{"formula": "AgGa5Sr2", "sg": "Cmcm", "xc": "r2SCAN", "maximum ρλ over the transport axes [×10⁻¹⁶ Ω m²]": 50.8}
{"formula": "O6PtSrU", "sg": "P-31c", "xc": "r2SCAN", "calculated minimum direct energy gap [eV]": 1.43, "calculated electronic band gap Eg with SOC included [eV]": 1.29}
{"formula": "Pd3Pt8Rh", "sg": "P1", "xc": "r2SCAN", "density of electronic states at εF [per eV per atom]": 1.34}
{"formula": "C13H11IN2O4S", "sg": "P-1", "xc": "r²SCAN+rVV10", "absolute value of the nuclear quadrupole coupling constant of iodine [MHz]": 1784, "frequency of the uppermost I NQR line [MHz]": 534}
{"formula": "Cu2Pd4Zr3", "sg": "C2/m", "xc": "r2SCAN", "ΔEf [eV atom⁻¹]": -0.58}
{"formula": "B2Ga2O7Rb2", "sg": "P21/c", "xc": "r2SCAN", "Bader partial charge averaged over Rb sites [e]": 0.88, "Bader partial charge averaged over Ga sites [e]": 1.97, "Bader partial charge averaged over B sites [e]": 2.41, "Bader partial charge averaged over O sites [e]": -1.50}
{"formula": "La3Ni2O7", "sg": "Cmcm", "xc": "r²SCAN+U", "⟨V_Bader⟩(La) [Å³]": 17.8, "⟨V_Bader⟩(Ni) [Å³]": 7.6, "⟨V_Bader⟩(O) [Å³]": 11.9}
{"formula": "Y4Rh2Pt", "sg": "R-3m", "xc": "r2SCAN", "remark": "metallic, and in good metals electrons carry most of the heat", "bulk-to-shear modulus ratio": 2.51, "speed of longitudinal sound waves [km s⁻¹]": 4.25, "shear sound velocity [km s⁻¹]": 2.17, "vm [km s⁻¹]": 2.43, "θD [K]": 255, "theoretical minimum κL [W/(m K)]": 0.59}
{"formula": "IrNa3O4", "sg": "Cmmm", "xc": "r2SCAN", "c-axis electron effective mass [m_e]": 5.9, "effective electron mass in the a direction [m_e]": 31}
{"formula": "Er2Ni2Sn", "sg": "P4/mbm", "xc": "r2SCAN", "Sn 5p PDOS per atom integrated over occupied states": 3.0, "barycentre of the filled part of the Sn 5p band referenced to the Fermi energy [eV]": -2.89}
{"formula": "Remeika phase Nd3Rh4Sn13", "xc": "r2SCAN", "ΔEf [eV atom⁻¹]": -0.58}
{"formula": "SrPd2InSi", "sg": "P4/nmm", "xc": "r2SCAN", "reflectance at 450 nm [%]": 50, "reflectance at 550 nm [%]": 68, "reflectance at 633 nm [%]": 73, "reflectance at 650 nm [%]": 73}